Simulation summary

yttrium niobate (P21, monoclinic)
functional: SevenNet-0 (machine-learned potential)
remark: without LO-TO splitting
highest Γ-point phonon frequency: 733 cm⁻¹
experiment: YNbO4 (M fergusonite (monoclinic), C2/c): highest zone-centre phonon = 815 cm⁻¹ (powder, Raman-active modes only, Raman spectroscopy)

In6As5Sb (P3m1, trigonal), As-site Ge (GeAs) (site 1 of 5), 1 in every 15 substituted
functional: r²SCAN
substitution energy E_sub: 1.34 eV